SG4 run on tetragonal NbSiBi [P4/nmm] finished: average DOS within approximately ±0.4 eV of the Fermi level = 0.334 states/eV per atom